Calculated properties

We ran r2SCAN meta-GGA on Be2GeSiN4 in I-4, #82 (remark: signs depend on the cell's orientation) and found that its d14 is 0.4 pC/N, its d15 is -0.2 pC/N, its d31 is -0.2 pC/N and its d36 is 0.1 pC/N.